First-principles data

Calculations on the rubidium lithium iridium hydride Rb₂LiIrH₆ in P3̄m1 with DFT-HSE06 yield a lattice constant a of 6.001 Å, a lattice constant c of 4.947 Å, a density of 4.049 g/cm³, a mean distance to the nearest neighbour of 1.974 Å and a shortest distance between two atoms of 1.681 Å.